Relaxed structures from a DFT study of interstitial H near the interface of HfO2 on Si(001)

They can include metastable forms and reference structures, such as a clean host or a free molecule. Learned potentials proposed many of the starting structures, and made any amorphous part.

A periodic cell (H5Hf39O90Si104, charge +1), relaxed in r2SCAN:
238
Lattice="10.8885 0 0 0 10.8885 0 -0.3885 -0.5417 31.6355" pbc="T T T"
O 1.053 4.243 0.167
O 1.314 9.381 0.16
Si 0.136 10.509 0.386
Si 5.384 10.714 0.405
Si 2.287 3.164 0.524
Si 7.65 8.408 0.457
Si 7.4 3.212 0.735
Si 5.793 5.017 0.726
Si 10.822 5.288 0.743
Si 2.386 8.26 0.687
Si 1.18 1.372 1.659
Si 9.32 9.533 1.73
Si 6.515 1.358 1.84
Si 9.243 4.074 1.936
Si 3.904 4.161 1.899
Si 6.653 6.827 1.928
Si 3.925 9.544 1.867
Si 1.137 6.824 2.014
Si 7.992 0.029 3.132
Si 2.531 0.073 3.148
Si 10.693 2.656 3.146
Si 5.252 8.173 3.248
Si 10.604 8.207 3.238
Si 5.166 2.696 3.25
Si 2.565 5.483 3.298
Si 8.011 5.515 3.324
Si 1.164 4.054 4.542
Si 1.15 9.581 4.523
Si 6.646 9.556 4.542
Si 3.848 1.357 4.621
Si 9.328 1.356 4.554
Si 6.582 4.09 4.569
Si 3.888 6.853 4.643
Si 9.359 6.842 4.673
Si 5.266 0 5.921
Si 10.683 0.011 5.928
Si 7.969 2.729 5.913
Si 10.735 5.436 5.943
Si 2.496 8.217 5.933
Si 2.503 2.73 5.957
Si 5.244 5.451 5.96
Si 7.965 8.207 5.96
Si 1.146 1.367 7.3
Si 6.617 1.364 7.297
Si 3.88 4.088 7.32
Si 9.342 4.085 7.274
Si 1.184 6.812 7.315
Si 6.614 6.826 7.298
Si 3.894 9.54 7.283
Si 9.338 9.543 7.319
Si 2.534 0.011 8.63
Si 7.995 5.461 8.624
Si 5.237 8.167 8.65
Si 7.972 0.007 8.68
Si 5.256 2.72 8.666
Si 10.69 2.735 8.653
Si 2.539 5.454 8.693
Si 10.693 8.165 8.67
Si 3.871 1.352 10.018
Si 9.348 1.379 10.021
Si 1.163 4.075 10.039
Si 6.644 4.111 9.984
Si 3.922 6.805 10.045
Si 9.339 6.786 10.031
Si 1.2 9.53 9.996
Si 6.588 9.518 10.025
Si 10.745 0.02 11.344
Si 5.214 -0.01 11.385
Si 2.527 2.706 11.401
Si 8.004 2.777 11.352
Si 5.293 5.424 11.385
Si 10.708 5.438 11.411
Si 7.93 8.116 11.368
Si 2.55 8.177 11.373
Si 6.572 1.449 12.632
Si 9.345 9.518 12.592
Si 3.927 4.056 12.733
Si 1.234 6.791 12.732
Si 1.183 1.348 12.801
Si 9.356 4.082 12.8
Si 6.614 6.751 12.815
Si 3.874 9.508 12.796
Si 7.981 0.068 13.815
Si 10.681 8.167 13.96
Si 5.262 2.713 14.139
Si 2.642 5.434 14.106
Si 5.21 8.103 14.15
Si 2.535 -0.008 14.196
Si -0.134 2.749 14.179
Si 7.989 5.389 14.212
Si 6.681 9.608 15.154
Si 9.234 1.339 15.311
Si 9.47 6.777 15.414
Si 1.118 9.433 15.428
Si 1.313 4.105 15.528
Si 3.961 1.314 15.573
Si 6.593 4.034 15.612
Si 3.921 6.741 15.653
Si 8.114 8.352 16.429
Si 10.327 -0.275 16.553
Si 0.342 5.881 16.723
Si 1.982 7.639 16.668
Si 5.554 -0.008 16.755
Si 7.675 2.303 16.8
Si 2.918 2.973 16.903
Si 5.148 5.212 17.111
O 9.179 9.497 17.198
O 6.63 1.117 17.344
O 6.981 7.656 17.326
O 4.037 4.027 17.592
O 10.599 0.428 18.021
H 8.371 2.852 17.991
O 5.01 9.887 17.966
H 2.156 8.079 18.07
O -0.006 5.422 18.235
O 2.375 2.328 18.31
O 5.751 5.756 18.541
Hf 5.987 7.992 19.034
Hf 9.244 10.214 19.3
O 7.733 8.967 19.411
Hf 1.005 1.383 19.456
O 1.68 10.281 19.537
O 3.918 7.869 19.579
Hf 3.683 9.978 19.692
O 10.588 2.828 19.791
O 8.581 6.139 19.841
O 8.096 0.879 19.878
O 4.332 1.042 19.938
O 5.981 2.997 20.012
Hf 10.122 4.848 19.964
Hf 3.95 3.149 20.18
O 10.132 8.725 20.294
Hf 6.835 4.944 20.427
O 2.494 4.54 20.486
O 8.509 3.763 20.644
O 5.499 9.709 20.617
O 10.498 0.363 20.784
Hf 6.255 0.882 20.755
O 6.526 7.122 20.756
O 4.828 5.04 21.049
O 2.099 1.95 21.07
Hf 3.352 6.593 21.128
Hf 8.4 7.83 21.162
Hf 9.218 1.999 21.366
O 0.36 5.255 21.541
Hf 0.871 9.559 21.463
O 1.534 7.624 21.578
O 2.962 10.051 21.627
O 7.635 9.874 21.892
O 7.315 1.931 22.165
O 4.079 2.851 22.231
Hf 1.676 3.783 22.272
O 4.423 7.649 22.333
O 9.153 6.326 22.41
O 6.912 4.926 22.486
O 5.271 0.445 22.643
O -0.212 2.801 22.56
Hf 3.225 0.849 22.726
Hf 5.715 9.081 22.738
O 10.193 8.712 22.843
O 3.062 5.405 22.932
Hf 0.176 6.746 22.987
Hf 5.04 4.493 23.213
O 1.085 -0.286 23.264
O 7.431 7.941 23.255
O 9.222 0.752 23.4
O 2.059 2.226 23.674
Hf 8.636 9.732 23.71
O 0.888 5.015 24.046
Hf 7.844 5.989 24.002
Hf 0.227 1.443 24.066
Hf 6.794 1.462 24.064
O 1.658 7.696 24.349
O 6.045 3.237 24.42
O 3.329 -0.298 24.477
O 5.733 5.965 24.52
O 6.688 10.332 24.451
O 9.955 6.63 24.832
O 4.997 8.549 24.763
Hf 2.647 5.961 24.936
O 3.683 4.197 25.083
O 8.569 4.389 25.189
Hf 1.695 9.546 25.249
O 5.123 1.317 25.549
O 0.27 2.818 25.531
Hf 10.539 4.764 25.723
O 8.891 9.576 25.707
O 0.745 0.356 25.785
O 8.004 1.482 25.757
O 7.669 6.995 25.855
Hf 4.825 10.247 25.874
Hf 5.695 7.224 26.108
Hf 4.387 2.954 26.396
O 1.428 5.606 26.531
O 3.676 6.79 26.502
Hf 9.43 7.743 26.557
Hf 7.793 3.256 26.794
O 0.38 8.659 26.751
O 3.095 9.45 26.777
O 5.941 4.153 26.912
O 6.272 9.172 27.061
Hf 8.025 -0.161 27.296
Hf 0.504 1.767 27.334
O 2.524 2.654 27.335
O 9.769 3.337 27.327
O 9.918 5.928 27.491
O 4.526 0.318 27.913
O 9.845 0.445 27.85
O 7.119 1.689 28.007
Hf 2.314 6.63 28.096
O 6.167 6.703 28.147
O 8.907 8.835 28.228
O 1.463 0.182 28.542
O 3.668 5.278 28.7
Hf -0.039 9.685 28.687
O 4.733 2.934 28.809
O 7.868 4.314 28.769
Hf 3.173 9.895 28.783
Hf 10.084 4.55 28.938
Hf 5.861 4.859 28.885
O 1.695 8.427 29.007
O 0.52 2.938 29.058
Hf 2.504 3.602 29.136
O 6.979 -0.458 29.188
O 1.168 5.332 29.178
Hf 6.468 8.453 29.193
Hf 5.66 1.146 29.263
O 4.494 8.484 29.263
O 10.193 10.23 30.496
O 4.453 -0.01 30.64
O 7.629 7.307 30.602
O 2.701 2.473 30.757
O 5.404 4.921 30.804
H 7.242 2.345 30.89
O 9.692 5.339 30.931
H 8.932 5.98 30.945
H 2.626 7.004 31.176
O 6.124 9.015 31.551

A periodic cell (H5Hf39O90Si104, charge +1), relaxed in r2SCAN:
238
Lattice="10.8885 0 0 0 10.8885 0 -0.3885 -0.5417 31.6355" pbc="T T T"
O 1.151 4.194 0.199
O 1.361 9.369 0.161
Si 0.182 10.491 0.393
Si 5.429 10.668 0.411
Si 2.363 3.112 0.523
Si 10.844 5.249 0.617
Si 7.679 8.406 0.567
Si 7.456 3.179 0.728
Si 5.844 4.98 0.723
Si 2.414 8.225 0.681
Si 1.237 1.337 1.669
Si 6.568 1.321 1.831
Si 9.381 9.521 1.765
Si 9.314 4.046 1.906
Si 3.964 4.12 1.903
Si 3.966 9.495 1.865
Si 1.149 6.762 1.961
Si 6.69 6.776 1.958
Si 10.734 2.624 3.14
Si 2.579 0.029 3.151
Si 8.03 0.006 3.15
Si 10.661 8.153 3.234
Si 5.22 2.656 3.251
Si 2.593 5.453 3.268
Si 8.077 5.462 3.321
Si 5.288 8.137 3.26
Si 1.205 4.024 4.532
Si 1.192 9.539 4.523
Si 6.684 9.524 4.55
Si 3.89 1.322 4.62
Si 9.378 1.329 4.56
Si 6.633 4.051 4.568
Si 3.915 6.806 4.636
Si 9.402 6.807 4.674
Si 5.302 -0.031 5.927
Si 10.724 -0.027 5.927
Si 8.012 2.696 5.92
Si 10.777 5.401 5.942
Si 2.535 8.178 5.934
Si 2.541 2.699 5.951
Si 5.281 5.413 5.952
Si 8.004 8.171 5.961
Si 1.183 1.337 7.296
Si 6.654 1.333 7.301
Si 3.915 4.055 7.318
Si 9.381 4.056 7.278
Si 1.219 6.779 7.318
Si 6.646 6.793 7.295
Si 3.928 9.507 7.285
Si 9.373 9.511 7.321
Si 2.566 -0.019 8.63
Si 8.027 5.431 8.623
Si 8.006 -0.025 8.682
Si 5.288 2.689 8.668
Si 10.725 2.703 8.654
Si 2.573 5.421 8.694
Si 5.27 8.135 8.65
Si 10.726 8.133 8.672
Si 3.9 1.323 10.019
Si 9.378 1.352 10.023
Si 1.193 4.046 10.041
Si 6.673 4.083 9.985
Si 3.951 6.777 10.047
Si 9.367 6.758 10.032
Si 1.229 9.503 9.998
Si 6.617 9.489 10.027
Si -0.116 -0.008 11.347
Si 5.24 -0.039 11.387
Si 2.555 2.677 11.404
Si 8.031 2.749 11.354
Si 5.319 5.396 11.388
Si 10.734 5.409 11.413
Si 2.577 8.15 11.375
Si 7.958 8.087 11.371
Si 6.595 1.424 12.634
Si 9.368 9.493 12.594
Si 3.951 4.031 12.736
Si 1.256 6.767 12.735
Si 1.207 1.323 12.804
Si 9.38 4.057 12.803
Si 6.637 6.725 12.818
Si 3.897 9.482 12.799
Si 8 0.042 13.817
Si 10.702 8.144 13.964
Si 5.283 2.689 14.144
Si 2.661 5.409 14.108
Si 2.556 -0.033 14.202
Si -0.113 2.723 14.181
Si 8.009 5.364 14.215
Si 5.231 8.079 14.152
Si 6.696 9.588 15.159
Si 9.251 1.316 15.312
Si 9.485 6.759 15.418
Si 1.134 9.413 15.436
Si 1.328 4.085 15.531
Si 3.976 1.296 15.579
Si 6.61 4.013 15.617
Si 3.937 6.719 15.654
Si 8.127 8.333 16.436
Si 10.34 10.593 16.559
Si 0.353 5.862 16.726
Si 1.996 7.616 16.671
Si 5.568 -0.026 16.76
Si 7.694 2.282 16.802
Si 2.929 2.955 16.908
Si 5.16 5.194 17.115
O 9.192 9.477 17.207
O 6.649 1.095 17.347
O 6.995 7.641 17.337
O 4.049 4.009 17.598
O 10.6 0.419 18.025
H 8.393 2.828 17.992
O 5.019 9.876 17.976
H 2.17 8.053 18.075
O -0.002 5.41 18.238
O 2.38 2.319 18.317
O 5.756 5.745 18.544
Hf 5.985 7.987 19.035
Hf 9.239 10.213 19.304
O 7.725 8.97 19.42
Hf 1 1.379 19.46
O 1.677 10.276 19.544
O 3.916 7.868 19.583
Hf 3.681 9.976 19.701
O 10.584 2.824 19.793
O 8.092 0.877 19.887
O 4.328 1.04 19.947
O 8.583 6.139 19.851
O 5.975 2.995 20.024
Hf 10.121 4.844 19.967
Hf 3.941 3.149 20.176
O 10.123 8.726 20.304
Hf 6.831 4.942 20.432
O 2.484 4.538 20.486
O 8.505 3.76 20.646
O 5.491 9.708 20.63
O 10.493 0.361 20.789
Hf 6.251 0.881 20.768
O 6.522 7.118 20.758
O 4.819 5.043 21.047
O 2.088 1.946 21.076
Hf 3.341 6.595 21.131
Hf 8.393 7.829 21.169
Hf 9.213 1.998 21.373
O 0.352 5.255 21.548
Hf 0.863 9.56 21.473
O 1.523 7.625 21.582
O 2.953 10.051 21.637
O 7.621 9.883 21.905
O 7.313 1.932 22.177
O 4.056 2.86 22.228
Hf 1.671 3.784 22.277
O 4.418 7.647 22.336
O 9.145 6.326 22.42
O 6.904 4.924 22.49
O -0.219 2.803 22.565
O 5.262 0.454 22.652
Hf 3.217 0.856 22.727
Hf 5.705 9.084 22.743
O 3.044 5.412 22.932
O 10.181 8.713 22.853
Hf 0.167 6.744 22.996
Hf 5.023 4.499 23.205
O 1.07 -0.285 23.278
O 7.421 7.942 23.257
O 9.215 0.752 23.413
O 2.052 2.227 23.683
Hf 8.625 9.733 23.719
Hf 7.838 5.989 24.009
Hf 0.216 1.453 24.079
Hf 6.792 1.466 24.079
O 0.875 5.021 24.062
O 6 3.226 24.407
O 1.647 7.704 24.351
O 3.319 -0.295 24.48
O 5.727 5.961 24.518
O 6.669 10.334 24.464
O 9.943 6.634 24.844
O 4.991 8.543 24.771
Hf 2.628 5.969 24.941
O 3.664 4.208 25.076
O 8.554 4.398 25.209
Hf 1.668 9.559 25.246
O 0.257 2.835 25.537
O 5.124 1.312 25.571
O 8.865 9.589 25.72
O 0.737 0.376 25.799
O 8 1.494 25.773
Hf 10.525 4.779 25.756
O 7.657 7.009 25.855
Hf 4.805 10.247 25.872
Hf 5.681 7.207 26.103
Hf 4.384 2.966 26.38
O 1.418 5.628 26.545
O 3.674 6.787 26.509
Hf 9.418 7.745 26.568
O 0.356 8.685 26.739
Hf 7.799 3.276 26.832
O 3.071 9.459 26.778
O 5.93 4.166 26.893
O 6.228 9.157 27.087
Hf 8.029 -0.135 27.298
Hf 0.491 1.799 27.345
O 2.52 2.666 27.338
O 9.775 3.352 27.353
O 9.906 5.958 27.521
O 4.514 0.312 27.93
O 9.833 0.463 27.866
O 7.106 1.696 28.019
Hf 2.323 6.636 28.111
O 6.18 6.706 28.165
O 8.902 8.844 28.239
O 1.445 0.194 28.553
O 3.677 5.277 28.711
Hf -0.059 9.688 28.687
O 4.733 2.935 28.802
O 7.834 4.321 28.751
Hf 3.129 9.917 28.77
Hf 5.841 4.845 28.877
Hf 10.109 4.582 29.004
O 1.667 8.435 28.998
O 0.535 2.94 29.083
Hf 2.511 3.593 29.149
Hf 6.376 8.492 29.13
O 6.97 -0.453 29.183
O 1.197 5.334 29.184
O 4.433 8.46 29.242
Hf 5.65 1.152 29.275
O 10.202 10.205 30.513
H 8.338 6.591 30.576
O 7.676 7.312 30.637
O 4.495 -0.053 30.653
O 2.761 2.42 30.743
O 5.453 4.924 30.812
H 7.276 2.317 30.879
O 9.714 5.239 30.889
H 2.661 6.997 31.157
O 6.167 8.944 31.527

A periodic cell (H5Hf39O90Si104, net moment 1 μB), relaxed in r2SCAN:
238
Lattice="10.8885 0 0 0 10.8885 0 -0.3885 -0.5417 31.6355" pbc="T T T"
O 1.427 9.386 0.12
O 1.206 4.149 0.28
Si 7.557 8.379 0.346
Si 0.202 10.453 0.379
Si 5.314 10.706 0.409
Si 2.415 3.067 0.533
Si 7.467 3.163 0.721
Si 5.846 4.954 0.714
Si 10.877 5.188 0.651
Si 2.422 8.212 0.682
H 9.743 7.979 0.756
Si 9.409 9.301 1.586
Si 1.24 1.303 1.671
Si 6.552 1.308 1.81
Si 9.318 4.015 1.92
Si 3.994 4.086 1.922
Si 6.701 6.782 1.899
Si 3.933 9.491 1.899
Si 1.156 6.746 1.967
Si 10.738 2.59 3.141
Si 8.02 10.829 3.088
Si 2.557 0.012 3.181
Si 5.295 8.112 3.234
Si 5.246 2.637 3.27
Si 2.608 5.432 3.258
Si 8.076 5.467 3.289
Si 10.688 8.142 3.26
Si 9.366 1.274 4.523
Si 1.209 4.006 4.521
Si 6.685 9.499 4.526
Si 3.897 1.306 4.622
Si 6.65 4.051 4.563
Si 3.926 6.788 4.623
Si 1.19 9.527 4.558
Si 9.404 6.789 4.666
Si 5.309 -0.055 5.916
Si 10.709 -0.041 5.934
Si 2.544 2.687 5.946
Si 8.024 2.67 5.896
Si 5.288 5.401 5.948
Si 10.778 5.38 5.932
Si 2.547 8.154 5.935
Si 8.005 8.156 5.949
Si 1.179 1.328 7.289
Si 6.657 1.319 7.284
Si 3.917 4.044 7.311
Si 9.384 4.033 7.265
Si 1.218 6.761 7.31
Si 6.649 6.782 7.289
Si 3.934 9.49 7.281
Si 9.366 9.493 7.32
Si 2.564 -0.032 8.617
Si 8.029 5.414 8.61
Si 5.274 8.123 8.648
Si 8.002 -0.036 8.676
Si 5.29 2.675 8.655
Si 10.727 2.692 8.651
Si 2.573 5.409 8.688
Si 10.725 8.118 8.664
Si 3.898 1.313 10.006
Si 9.375 1.342 10.015
Si 1.192 4.037 10.037
Si 6.671 4.073 9.973
Si 9.366 6.744 10.022
Si 3.948 6.768 10.04
Si 1.226 9.493 9.987
Si 6.615 9.481 10.024
Si -0.119 -0.017 11.338
Si 8.028 2.741 11.345
Si 5.235 -0.045 11.38
Si 2.555 2.667 11.395
Si 5.318 5.387 11.378
Si 10.732 5.402 11.406
Si 2.573 8.143 11.366
Si 7.957 8.078 11.361
Si 6.589 1.42 12.625
Si 9.364 9.486 12.586
Si 3.946 4.025 12.726
Si 1.25 6.764 12.726
Si 1.204 1.315 12.794
Si 9.373 4.051 12.794
Si 6.633 6.72 12.808
Si 3.891 9.478 12.79
Si 7.994 0.036 13.806
Si 10.697 8.142 13.96
Si 5.279 2.688 14.134
Si 2.654 5.407 14.095
Si 5.227 8.076 14.142
Si 2.55 -0.038 14.195
Si -0.119 2.718 14.168
Si 8.004 5.361 14.207
Si 6.688 9.587 15.15
Si 9.245 1.313 15.299
Si 9.474 6.76 15.412
Si 1.126 9.413 15.433
Si 1.317 4.086 15.516
Si 3.968 1.298 15.566
Si 6.601 4.016 15.61
Si 3.928 6.717 15.64
Si 8.116 8.335 16.434
Si 10.329 10.595 16.557
Si 5.558 -0.021 16.748
Si 0.342 5.86 16.718
Si 1.988 7.612 16.661
Si 7.689 2.285 16.788
Si 2.915 2.957 16.891
Si 5.146 5.198 17.105
O 9.181 9.479 17.198
O 6.644 1.098 17.328
O 6.978 7.643 17.325
O 4.033 4.012 17.572
O 10.581 0.428 18.017
H 8.391 2.829 17.977
O 5.003 9.885 17.959
H 2.167 8.042 18.065
O -0.016 5.413 18.228
O 2.348 2.322 18.287
O 5.732 5.754 18.532
Hf 5.968 7.999 19.028
Hf 9.217 10.234 19.304
O 7.707 8.985 19.398
Hf 0.984 1.4 19.457
O 1.664 10.296 19.533
O 3.902 7.89 19.57
Hf 3.668 10.001 19.698
O 10.563 2.841 19.778
O 8.568 6.152 19.838
O 8.074 0.903 19.878
O 4.319 1.063 19.922
O 5.964 3.015 20.024
Hf 10.105 4.861 19.968
Hf 3.929 3.172 20.192
O 10.105 8.747 20.297
Hf 6.821 4.958 20.439
O 2.471 4.56 20.474
O 5.48 9.73 20.616
O 8.494 3.778 20.653
O 6.509 7.131 20.742
O 10.476 0.38 20.778
Hf 6.236 0.902 20.767
O 4.805 5.064 21.044
O 2.075 1.971 21.063
Hf 3.327 6.621 21.129
Hf 8.375 7.854 21.166
Hf 9.199 2.012 21.378
O 0.341 5.284 21.539
Hf 0.849 9.584 21.47
O 1.512 7.651 21.568
O 2.942 10.073 21.627
O 7.621 9.902 21.876
O 7.298 1.946 22.18
O 4.035 2.887 22.228
Hf 1.657 3.816 22.278
O 4.411 7.673 22.321
O 9.132 6.354 22.407
O 6.892 4.943 22.489
O 5.233 0.477 22.636
O -0.232 2.834 22.551
Hf 3.189 0.874 22.734
Hf 5.693 9.118 22.743
O 10.179 8.744 22.845
O 3.025 5.442 22.924
Hf 0.155 6.774 22.993
Hf 5.005 4.536 23.212
O 7.41 7.969 23.237
O 1.064 -0.235 23.253
O 9.215 0.78 23.392
O 2.033 2.268 23.677
Hf 8.614 9.765 23.709
Hf 7.832 6.013 24.009
Hf 0.201 1.492 24.083
Hf 6.776 1.494 24.092
O 0.858 5.052 24.056
O 1.632 7.741 24.333
O 5.961 3.249 24.4
O 6.668 10.362 24.417
O 3.293 -0.241 24.483
O 5.723 5.999 24.502
O 4.96 8.599 24.742
O 9.929 6.666 24.832
Hf 2.61 6.006 24.945
O 3.657 4.255 25.081
O 8.542 4.427 25.212
Hf 1.644 9.589 25.254
O 0.247 2.875 25.534
O 5.127 1.336 25.595
O 8.847 9.627 25.7
O 0.717 0.415 25.788
O 7.988 1.522 25.762
Hf 10.516 4.819 25.766
O 7.647 7.052 25.831
Hf 4.766 10.278 25.888
Hf 5.671 7.262 26.082
Hf 4.386 3.006 26.39
O 1.412 5.679 26.548
O 3.661 6.843 26.48
Hf 9.402 7.781 26.564
O 0.335 8.727 26.709
Hf 7.803 3.294 26.849
O 3.035 9.503 26.775
O 5.944 4.191 26.89
O 6.213 9.201 27.044
Hf 8.004 -0.131 27.309
O 2.513 2.705 27.333
Hf 0.479 1.84 27.354
O 9.781 3.395 27.356
O 9.891 6.005 27.507
O 4.487 0.322 27.938
O 9.81 0.514 27.858
O 7.089 1.702 28.019
Hf 2.357 6.689 28.123
O 6.114 6.732 28.095
O 8.896 8.913 28.206
O 1.425 0.235 28.538
O 7.83 4.329 28.739
O 3.688 5.295 28.678
Hf -0.08 9.73 28.672
O 4.735 2.956 28.76
Hf 3.1 9.946 28.805
Hf 5.864 4.892 28.876
Hf 10.106 4.638 29.016
O 1.618 8.474 28.982
O 0.54 2.986 29.089
Hf 2.515 3.63 29.147
O 6.915 -0.449 29.19
O 1.213 5.382 29.179
O 4.319 8.404 29.19
Hf 6.307 8.482 29.157
Hf 5.626 1.168 29.272
O 7.435 7.355 30.463
O 10.227 10.231 30.509
O 4.375 -0.047 30.626
O 2.786 2.434 30.733
O 5.374 4.859 30.798
H 7.295 2.296 30.876
O 9.778 5.1 30.912
H 2.701 6.976 31.18
O 5.992 8.986 31.523

A periodic cell (H5Hf39O90Si104, net moment 1 μB), relaxed in r2SCAN:
238
Lattice="10.8885 0 0 0 10.8885 0 -0.3885 -0.5417 31.6355" pbc="T T T"
O 1.151 4.194 0.193
O 1.348 9.362 0.159
Si 0.176 10.491 0.404
Si 5.41 10.656 0.414
Si 2.36 3.112 0.532
Si 10.843 5.245 0.627
Si 7.667 8.403 0.576
Si 7.442 3.175 0.736
Si 5.837 4.979 0.733
Si 2.402 8.222 0.694
Si 1.232 1.336 1.677
Si 6.552 1.314 1.83
Si 9.37 9.519 1.768
Si 9.308 4.043 1.908
Si 3.957 4.12 1.912
Si 3.954 9.491 1.876
Si 1.14 6.759 1.974
Si 6.683 6.773 1.966
Si 8.022 0.006 3.15
Si 10.725 2.62 3.142
Si 2.571 0.03 3.159
Si 10.648 8.151 3.238
Si 5.21 2.65 3.254
Si 2.587 5.453 3.276
Si 8.072 5.46 3.323
Si 5.277 8.132 3.265
Si 1.197 4.021 4.537
Si 1.183 9.537 4.529
Si 3.883 1.32 4.631
Si 9.371 1.327 4.566
Si 6.627 4.047 4.571
Si 3.908 6.803 4.648
Si 6.676 9.522 4.552
Si 9.394 6.804 4.683
Si 5.295 -0.032 5.929
Si 10.714 -0.027 5.931
Si 8.01 2.691 5.922
Si 10.771 5.4 5.944
Si 2.53 8.175 5.938
Si 2.535 2.696 5.955
Si 5.275 5.412 5.955
Si 7.998 8.168 5.962
Si 1.176 1.333 7.301
Si 6.649 1.33 7.303
Si 3.911 4.053 7.321
Si 9.377 4.053 7.281
Si 1.214 6.776 7.321
Si 6.641 6.791 7.299
Si 3.923 9.504 7.289
Si 9.367 9.508 7.324
Si 2.563 -0.021 8.627
Si 8.025 5.431 8.621
Si 5.265 8.131 8.649
Si 8.002 -0.025 8.68
Si 5.283 2.685 8.665
Si 10.719 2.7 8.653
Si 2.571 5.421 8.691
Si 10.72 8.129 8.669
Si 3.897 1.32 10.018
Si 9.373 1.35 10.024
Si 1.19 4.045 10.04
Si 6.669 4.082 9.982
Si 3.947 6.775 10.049
Si 9.365 6.756 10.033
Si 1.224 9.5 9.996
Si 6.613 9.488 10.027
Si -0.121 -0.01 11.34
Si 8.027 2.748 11.349
Si 5.237 -0.038 11.381
Si 2.553 2.674 11.397
Si 5.317 5.394 11.381
Si 10.734 5.409 11.408
Si 2.574 8.147 11.37
Si 7.957 8.086 11.363
Si 6.59 1.424 12.63
Si 9.366 9.49 12.59
Si 3.951 4.024 12.73
Si 1.26 6.761 12.734
Si 1.205 1.32 12.797
Si 9.379 4.055 12.797
Si 6.638 6.723 12.81
Si 3.895 9.481 12.794
Si 8 0.042 13.802
Si 10.702 8.14 13.95
Si 5.28 2.685 14.135
Si 2.665 5.404 14.097
Si 5.232 8.076 14.142
Si 2.554 -0.034 14.192
Si -0.112 2.722 14.172
Si 8.009 5.364 14.205
Si 6.695 9.59 15.149
Si 9.248 1.315 15.301
Si 9.487 6.759 15.407
Si 1.129 9.412 15.423
Si 1.331 4.085 15.526
Si 3.974 1.293 15.575
Si 6.608 4.011 15.606
Si 3.939 6.713 15.645
Si 8.131 8.336 16.418
Si 10.339 10.595 16.545
Si 0.356 5.865 16.713
Si 1.998 7.616 16.653
Si 5.571 -0.027 16.75
Si 7.691 2.281 16.786
Si 2.933 2.957 16.901
Si 5.164 5.191 17.105
O 9.191 9.481 17.204
O 6.648 1.096 17.346
O 7.009 7.643 17.336
O 4.056 4.005 17.608
O 10.607 0.416 18.019
H 8.39 2.828 17.977
O 5.028 9.875 17.978
H 2.181 8.057 18.056
O -0.003 5.414 18.23
O 2.387 2.325 18.321
O 5.765 5.744 18.539
Hf 5.992 7.987 19.02
Hf 9.242 10.213 19.294
Hf 1.003 1.378 19.448
O 7.726 8.972 19.423
O 1.684 10.279 19.546
O 3.923 7.871 19.585
Hf 3.689 9.977 19.695
O 10.589 2.825 19.791
O 8.095 0.875 19.888
O 4.328 1.044 19.948
O 8.59 6.143 19.857
O 5.974 2.996 20.03
Hf 10.128 4.847 19.957
Hf 3.937 3.153 20.157
O 10.124 8.73 20.306
Hf 6.833 4.948 20.424
O 2.485 4.544 20.483
O 8.507 3.762 20.635
O 5.493 9.719 20.637
O 10.497 0.363 20.785
Hf 6.253 0.892 20.766
O 6.524 7.12 20.751
O 4.821 5.049 21.042
O 2.087 1.949 21.072
Hf 3.348 6.601 21.13
Hf 8.392 7.832 21.167
Hf 9.219 2.002 21.364
O 0.353 5.256 21.547
Hf 0.867 9.565 21.471
O 1.527 7.629 21.583
O 2.958 10.054 21.636
O 7.625 9.882 21.91
O 7.323 1.934 22.179
O 4.049 2.87 22.22
Hf 1.677 3.786 22.273
O 4.424 7.651 22.339
O 9.149 6.332 22.426
O 6.906 4.93 22.487
O -0.216 2.804 22.564
O 5.265 0.468 22.653
Hf 3.22 0.862 22.721
Hf 5.708 9.093 22.744
O 3.047 5.417 22.933
O 10.189 8.717 22.859
Hf 0.172 6.747 22.996
Hf 5.025 4.503 23.2
O 1.076 -0.278 23.275
O 7.42 7.941 23.259
O 9.219 0.751 23.42
O 2.055 2.231 23.682
Hf 8.629 9.732 23.721
Hf 7.841 5.989 24.011
Hf 0.22 1.457 24.079
Hf 6.799 1.466 24.081
O 0.879 5.024 24.064
O 5.994 3.222 24.396
O 1.655 7.708 24.353
O 3.327 -0.289 24.479
O 5.732 5.96 24.521
O 6.671 10.336 24.46
O 9.95 6.636 24.848
O 4.996 8.546 24.777
Hf 2.633 5.971 24.944
O 3.667 4.211 25.081
O 8.558 4.399 25.216
Hf 1.675 9.563 25.25
O 0.263 2.839 25.538
O 5.135 1.313 25.585
O 8.862 9.59 25.724
O 0.743 0.381 25.798
O 8 1.494 25.78
Hf 10.531 4.783 25.762
O 7.664 7.013 25.855
Hf 4.804 10.249 25.881
Hf 5.689 7.21 26.106
Hf 4.389 2.969 26.385
O 3.681 6.792 26.51
O 1.425 5.636 26.551
Hf 9.426 7.749 26.573
O 0.359 8.692 26.734
Hf 7.809 3.273 26.845
O 3.071 9.471 26.783
O 5.941 4.16 26.897
O 6.229 9.156 27.093
Hf 8.032 -0.14 27.31
Hf 0.497 1.801 27.348
O 2.528 2.666 27.343
O 9.785 3.356 27.358
O 9.911 5.962 27.526
O 4.522 0.309 27.942
O 9.838 0.467 27.867
O 7.115 1.691 28.033
Hf 2.343 6.643 28.121
O 6.19 6.702 28.168
O 8.912 8.849 28.242
O 1.451 0.198 28.555
O 3.689 5.273 28.708
Hf -0.055 9.693 28.698
O 4.742 2.93 28.807
O 7.842 4.318 28.755
Hf 3.135 9.925 28.79
Hf 5.85 4.841 28.887
Hf 10.123 4.586 29.014
O 1.666 8.441 28.998
O 0.544 2.942 29.085
Hf 6.361 8.484 29.145
O 6.969 -0.462 29.191
Hf 2.519 3.593 29.159
O 1.21 5.337 29.186
O 4.412 8.429 29.218
Hf 5.659 1.15 29.292
O 10.206 10.213 30.517
O 4.475 -0.083 30.637
H 8.332 6.595 30.58
O 7.665 7.311 30.639
O 2.762 2.419 30.749
O 5.453 4.922 30.815
H 7.248 2.311 30.88
O 9.722 5.24 30.89
H 2.649 6.997 31.165
O 6.147 8.931 31.515
